Relaxed structures from a DFT study of an ordered monolayer of the carboxylic acid C19H38O2 (R-COOH → RCOO* + ½ H2, R = octadecyl) on bare Mo(110)

They can include metastable forms, forms that only their symmetry keeps from distorting, and reference structures, such as a clean host or a free molecule. Many lattices were held, and may come from another functional. Learned potentials proposed many of the starting structures, and made any amorphous part.

A slab (19 C, 37 H, 12 Mo and 2 O atoms), relaxed in rev-vdW-DF2 with the first 6 atoms held:
70
Lattice="0.9076 5.1342 0 -3.6304 2.5671 0 0 0 54" pbc="T T F"
Mo -1.815 1.284 1
Mo -2.723 3.851 1
Mo 0 3.851 1
Mo 0 0 3.223
Mo -0.908 2.567 3.223
Mo -1.815 5.134 3.223
Mo -2.709 3.861 5.435
Mo -0.921 6.412 5.437
Mo -0.001 3.85 5.474
Mo -0.896 2.551 7.542
Mo 0.842 5.15 7.589
Mo -1.833 5.101 7.802
O -1.259 3.667 9.334
O -2.571 6.519 9.34
C -0.179 4.484 9.622
H 0 1.776 10.793
C -0.316 5.132 10.98
H -1.27 5.681 10.995
H -2.756 2.932 11.395
C -0.091 0.898 11.46
H -0.434 4.285 11.688
C -0.358 1.342 12.902
H -1.312 1.905 12.94
H -2.714 5.667 12.938
H -0.523 0.443 13.529
H -1.928 4.191 13.5
C -2.882 4.751 13.536
C 0.443 2.568 14.984
H -0.521 3.113 15.026
H -1.955 6.915 15.059
H 0.288 1.646 15.58
H -1.13 5.446 15.584
C -2.098 5.983 15.64
C -2.398 6.333 17.097
H -2.084 2.984 17.184
H 0.263 4.299 17.156
H -1.249 1.515 17.694
H -2.537 5.398 17.676
C -2.219 2.046 17.758
C -2.517 2.384 19.219
H -3.488 2.913 19.284
H -1.302 4.174 19.315
H -0.46 2.705 19.812
H -1.743 6.579 19.792
C -1.432 3.231 19.883
C -1.728 3.557 21.346
H -2.7 4.084 21.416
H -0.512 5.346 21.45
H -1.859 2.614 21.912
H 0.328 3.875 21.945
C -0.644 4.402 22.015
C -0.942 4.724 23.479
H -1.915 5.25 23.549
H -0.637 1.38 23.59
H -1.074 3.779 24.043
H -3.425 2.476 24.08
C 0.14 5.568 24.152
C -0.159 5.884 25.617
H 0.148 2.538 25.734
H -1.131 6.411 25.687
H -2.642 3.633 26.221
H -0.293 4.937 26.176
C 0.015 1.591 26.294
C -0.283 1.908 27.76
H -1.252 2.437 27.826
H -2.673 6.266 27.889
H -0.418 0.963 28.318
H -1.855 4.783 28.42
C -2.822 5.313 28.424
H -3.069 5.551 29.471

A slab (19 C, 37 H, 16 Mo and 2 O atoms), relaxed in rev-vdW-DF2 with the first 8 atoms held:
74
Lattice="-5.4456 0 0 -0.9076 -5.1342 0 0 0 54" pbc="T T F"
Mo -5.446 -3.851 1
Mo -2.723 -3.851 1
Mo -3.63 -1.284 1
Mo -0.908 -1.284 1
Mo -4.538 -2.567 3.223
Mo -1.815 -2.567 3.223
Mo -2.723 0 3.223
Mo 0 0 3.223
Mo -3.63 -1.297 5.433
Mo -0.879 -1.274 5.445
Mo -5.453 -3.836 5.48
Mo -2.735 -3.844 5.471
Mo -1.845 -2.544 7.63
Mo -0.022 -0.054 7.621
Mo -2.802 -0.039 7.584
Mo -4.537 -2.582 7.698
O -4.04 -3.907 9.341
O -1.695 -3.934 9.252
C -2.854 -3.217 9.55
H -4.07 -0.857 10.292
C -2.769 -2.482 10.866
H -1.82 -1.916 10.869
H -4.874 -2.121 11.241
C -3.937 -1.542 11.151
H -2.692 -3.249 11.665
H -5.69 -4.099 11.78
H -2.705 -0.229 12.338
C -3.698 -0.717 12.414
C -5.661 -4.775 12.655
H -0.311 -0.107 12.714
H -0.922 -2.142 13.343
H -3.639 -1.387 13.294
C -5.393 -3.98 13.933
H -4.37 -3.554 13.887
H -1.973 -3.267 14.21
C -0.945 -2.853 14.19
H -5.389 -4.67 14.799
H -1.615 -0.241 14.9
C -0.681 -2.1 15.493
H -5.092 -1.701 15.482
H -2.696 -1.352 15.744
C -1.66 -0.955 15.744
H -0.719 -2.81 16.342
H -3.234 -3.482 16.452
H -1.278 -4.955 17.059
C -1.407 -0.213 17.054
H -4.328 -4.589 17.285
C -3.291 -4.197 17.295
H -1.462 -0.926 17.899
H -3.961 -1.589 18.009
C -3.047 -3.458 18.609
H -2.009 -3.068 18.622
H -5.061 -2.699 18.83
C -4.024 -2.308 18.848
H -3.107 -4.173 19.451
H -5.604 -4.836 19.582
C -3.785 -1.576 20.168
H -2.748 -1.186 20.187
H -0.354 -0.82 20.387
C -4.763 -0.429 20.414
H -3.848 -2.298 21.004
H -0.902 -2.96 21.182
C -5.438 -4.844 21.742
H -4.403 -4.449 21.768
H -2.011 -4.095 21.958
C -0.975 -3.703 21.999
H -4.594 -0.441 22.571
H -1.698 -1.115 22.797
C -0.755 -3.007 23.342
H -5.167 -2.615 23.38
H -2.781 -2.253 23.626
C -1.747 -1.872 23.597
H -0.827 -3.755 24.154
H -1.55 -1.363 24.554
